Computed values

Crystal  Space group  Method  Resistivity temperature coefficient α at 300 K [% per K]  Resistivity ρ at T = 77 K [uOhm cm]  Lowest 8 nm nanowire resistivity among the three axes at 300 K [uOhm cm]  Current-weighted MFP at 300 K [nm]  Drude momentum relaxation time at 300 K [fs]  κe (Wiedemann–Franz, 300 K) [W m-1 K-1]
Hf3Cu4Ge2  P-62m  PBEsol + SOC  0.36  11  95  5.3  15  11
antiperovskite InLa3N  Pm-3m  r2SCAN  0.37  6.8  58  6.8  13  18
Sc2SiTe  R-3m  r2SCAN  0.40  2.4  81  24  40  34
NbNiP2  Pnma  r2SCAN  0.40  3.9  54  7.5  17  19
HfNb15  Pm-3m  r2SCAN  0.35  6.7  42  1.6  2.4  21
BaPdPtSb2  I4/mmm  PBEsol + SOC  0.35  11  65  7.4  9.6  14
Sc4RuZnGa2  R-3m  r2SCAN  0.36  6.1  63  6.2  15  19
AuSi3Sr  I4mm  PBEsol + SOC  0.38  2.6  26  9.8  10  37